Simulation summary

formula  symmetry  system  functional  remark  result
rhombohedral ZrTi$_{2}$MoN$_{4}$  R3m, no. 160  (0001)-plane biaxial strain: -0.5%  PET-MAD-S 1.6 (machine-learned potential)  -  strain energy per atom 0.473 meV atom⁻¹; mean in-plane normal stress in the tension-positive convention -1.508 GPa
monoclinic Sn$_{2}$PtS$_{6}$  C2/m, no. 12  ε$_{biax}$ = -1.5% in the (001) plane, all other strains zero  rev-vdW-DF2  -  strain energy per atom 4.023 meV atom⁻¹; mean in-plane normal stress in the tension-positive convention -1.830 GPa
LaAgW2O8  I-4  +1.5% uniaxial strain along [110]  PBEsol  -  strain energy per atom 0.525 meV atom⁻¹; uniaxial stress (tension positive) 0.942 GPa
trigonal BaZrPd$_{2}$Sb$_{2}$  P$\bar{3}$m1, no. 164  (0001)-plane biaxial strain: +3%  MACE-MPA-0 (machine-learned potential)  -  strain energy per atom 18.19 meV atom⁻¹; mean in-plane normal stress in the tension-positive convention 3.687 GPa
α-tin monoxide  -  +3.6% [001]/[110] shear strain  r²SCAN+D3(BJ)  -  strain energy per atom 2.185 meV atom⁻¹; shear stress 1.136 GPa
tetragonal ordered Mg$_{0.25}$Zn$_{0.75}$Pt  I4/mmm, no. 139  ε$_{biax}$ = +2.4% in the (100) plane, all other strains zero  r2SCAN  doubtful  strain energy per atom 18.38 meV atom⁻¹
cubic Rb$_{2}$AgBiBr$_{6}$  Fm$\bar{3}$m, no. 225  [111] axis strained uniaxially by -2%  PET-OMat-S (machine-learned potential)  -  strain energy per atom 0.784 meV atom⁻¹; uniaxial stress (tension positive) -0.340 GPa
Cd2AuZn3  R-3m  -1% biaxial strain in the (0001) plane  r2SCAN  doubtful  strain energy per atom 1.684 meV atom⁻¹
orthorhombic chromium ditelluride (CrTe$_{2}$)  Pnnm, no. 58  (001)-plane biaxial strain: -0.5%  MACE-MPA-0 (machine-learned potential)  not the ground state  strain energy per atom 0.442 meV atom⁻¹; mean in-plane normal stress in the tension-positive convention -0.552 GPa
hexagonal Pt$_{2}$Si$_{3}$  P6$_{3}$/mmc, no. 194  [11$\bar{2}$0] axis strained uniaxially by +0.5%  PET-OMat-S (machine-learned potential)  -  strain energy per atom 0.151 meV atom⁻¹; uniaxial stress (tension positive) 0.564 GPa
orthorhombic TiCo$_{6}$Al$_{6}$  Immm, no. 71  (001)-plane biaxial strain: -2%  EAM (force field)  doubtful: it relaxed to a cell whose proportions differ from the given one's by over 8%  strain energy per atom 4.855 meV atom⁻¹; mean in-plane normal stress in the tension-positive convention -2.789 GPa
orthorhombic Ga$_{2}$BPAs$_{2}$  Imm2, no. 44  (001)-plane biaxial strain: +3%  PBEsol  -  strain energy per atom 15.05 meV atom⁻¹; mean in-plane normal stress in the tension-positive convention 4.372 GPa
alpha-cristobalite germanium dioxide  -  [110] axis strained uniaxially by -2.4%  PBEsol  -  strain energy per atom 0.782 meV atom⁻¹; uniaxial stress (tension positive) -0.691 GPa
hexagonal CsTiI$_{3}$  P6$_{3}$/mmc, no. 194  (10$\bar{1}$0)-plane biaxial strain: +1%  MACE-MPA-0 (machine-learned potential)  -  strain energy per atom 0.650 meV atom⁻¹; mean in-plane normal stress in the tension-positive convention 0.245 GPa
orthorhombic Ag$_{2}$GeSTe$_{2}$  Cmc2$_{1}$, no. 36  [100] axis strained uniaxially by -1.6%  PBEsol  -  strain energy per atom 0.769 meV atom⁻¹; uniaxial stress (tension positive) -0.569 GPa
rhombohedral MgGa$_{2}$HfO$_{6}$  R3, no. 146  [0001] axis strained uniaxially by +1.5%  PBEsol  -  strain energy per atom 1.559 meV atom⁻¹; uniaxial stress (tension positive) 3.260 GPa
trigonal In$_{6}$N$_{4}$PAs  P3m1, no. 156  (0001)-plane biaxial strain: +2%  PET-OMAD-S (machine-learned potential)  -  strain energy per atom 7.049 meV atom⁻¹; mean in-plane normal stress in the tension-positive convention 2.962 GPa
hexagonal-diamond germanium  -  (11$\bar{2}$0)-plane biaxial strain: +3%  r2SCAN  -  strain energy per atom 20.18 meV atom⁻¹; mean in-plane normal stress in the tension-positive convention 4.648 GPa
tetragonal ordered Hg$_{0.6}$Zn$_{0.4}$S  I$\bar{4}$m2, no. 119  [001] axis strained uniaxially by +0.5%  PBEsol  -  strain energy per atom 0.067 meV atom⁻¹; uniaxial stress (tension positive) 0.184 GPa
hexagonal LuAgSi  P$\bar{6}$2m, no. 189  +2.25% [1$\bar{1}$00]/[11$\bar{2}$0] shear strain  MACE-MPA-0 (machine-learned potential)  -  strain energy per atom 1.698 meV atom⁻¹; shear stress 1.263 GPa
γ-gallium selenide  -  ε = +1.5% along [11$\bar{2}$0], all other strain components zero  SevenNet-l3i5+D3(BJ) (machine-learned potential)  -  strain energy per atom 1.403 meV atom⁻¹; uniaxial stress (tension positive) 1.195 GPa
monoclinic Pb$_{2}$ZnO$_{2}$Cl$_{2}$  C2/m, no. 12  (001)-plane biaxial strain: -1.5%  rev-vdW-DF2  -  strain energy per atom 3.134 meV atom⁻¹; mean in-plane normal stress in the tension-positive convention -1.577 GPa
L12 PdCu3  Pm-3m  -2% uniaxial strain along [001]  EAM (force field)  -  strain energy per atom 0.517 meV atom⁻¹; uniaxial stress (tension positive) -0.623 GPa
orthorhombic BeCu$_{2}$PbSe$_{4}$  Ama2, no. 40  +3% [010]/[001] shear strain  SevenNet-l3i5 (machine-learned potential)  -  strain energy per atom 1.045 meV atom⁻¹; shear stress 0.482 GPa
Si3Ge5  R3m  +3% biaxial strain in the (0001) plane  PBEsol  -  strain energy per atom 20.81 meV atom⁻¹; mean in-plane normal stress in the tension-positive convention 4.927 GPa
Sn4Si3Ge  P3m1  +1.5% biaxial strain in the (0001) plane, other dimensions held  GFN1-xTB (tight binding)  -  strain energy per atom 5.798 meV atom⁻¹; mean in-plane normal stress in the tension-positive convention 2.179 GPa
tetragonal CaScAl$_{6}$  P4/mmm, no. 123  (001)-plane biaxial strain: +1.5%  PET-OMat-S (machine-learned potential)  -  strain energy per atom 3.819 meV atom⁻¹; mean in-plane normal stress in the tension-positive convention 2.136 GPa
cubic indium disilicate (In$_{2}$Si$_{2}$O$_{7}$)  Fd$\bar{3}$m, no. 227  (001)-plane biaxial strain: -1%  GAM  -  strain energy per atom 3.119 meV atom⁻¹; mean in-plane normal stress in the tension-positive convention -4.580 GPa
hexagonal CdMoN$_{2}$  P6$_{3}$mc, no. 186  [0001] axis strained uniaxially by -1.5%  r2SCAN  doubtful  strain energy per atom 3.513 meV atom⁻¹
Ti3VO8  Immm  -0.75% biaxial strain in the (100) plane  SevenNet-0 (machine-learned potential)  -  strain energy per atom 0.926 meV atom⁻¹; mean in-plane normal stress in the tension-positive convention -1.964 GPa
triclinic C$_{7}$H$_{9}$NO$_{2}$Se  P1, no. 1  [001] axis strained uniaxially by +2.4%  PET-OMAD-S+D3(BJ) (machine-learned potential)  -  strain energy per atom 0.492 meV atom⁻¹; uniaxial stress (tension positive) 0.628 GPa
NiCo3Si8  Cmmm  -0.8% biaxial strain in the (001) plane  GFN1-xTB (tight binding)  -  strain energy per atom 0.977 meV atom⁻¹; mean in-plane normal stress in the tension-positive convention -1.627 GPa